Calculated properties

At the DFT (r2SCAN) level, LuRh2 Laves phase (311) (terminated by Rh over Lu and, on the other side, terminated by Lu over 3 Rh) shows a surface energy averaged over both terminations of 2.01 J m⁻² and an average tensile surface stress (τ11 + τ22)/2 of 2.4 N/m.